First-principles data

Q: What does r2SCAN+rVV10 give for the CaF₂ (111)/La (001) interface?
A: The interfacial distance is 2.50 Å.